Compound, Space group, Method, Calculated least direct gap [eV], measured
Cu2In2Se3S, C2, hybrid DFT (HSE06), 0.91, "CuInS0.5Se1.5 (alloy, I-42d): band gap = 1.0 eV (film, spray pyrolysis)"